- KAg3SrC6N6 in Pmmm: a learned potential, harmonic, on a structure that the potential relaxed and DFT didn't minimum optical mode frequency at Γ from a machine-learning force field (MLFF, imaginary modes negative) -24 1/cm, ML-potential frequency of the top Gamma-point phonon excluding the LO shift 2220 1/cm, lowest phonon frequency at cell-doubling wavevectors from a machine-learning potential (negative if imaginary) -67 1/cm, largest imaginary phonon frequency from a machine-learning potential (given as negative, 0 if none) -67 1/cm, highest phonon wavenumber calculated with a machine-learning force field 2220 1/cm
- (H2O2)(Cl2)2 in P2_1/c: PET-MAD, harmonic (on a structure that the potential relaxed and DFT didn't) minimum optical mode frequency at Γ from a machine-learning force field (MLFF, imaginary modes negative) -20 1/cm, ML-potential frequency of the top Gamma-point phonon excluding the LO shift 3561 1/cm, lowest phonon frequency at cell-doubling wavevectors from a machine-learning potential (negative if imaginary) -28 1/cm, largest imaginary phonon frequency from a machine-learning potential (given as negative, 0 if none) -28 1/cm, highest phonon wavenumber calculated with a machine-learning force field 3561 1/cm